First-principles data

a perovskite-type BaTiO₃/BaSnO₃ superlattice with (001) interfaces (3:1 layering, zero stress, Amm2) was studied in r2SCAN+rVV10 (remark: not checked against measurements), where its effective coordination number of Ti equals 4.9, its largest displacement of Ti from its ideal site equals 0.20 Å, its mean bond length of Sn equals 2.050 Å, its shortest bond of Sn equals 2.031 Å, its effective coordination number of Sn equals 6 and its largest displacement of Sn from its ideal site equals 0.04 Å.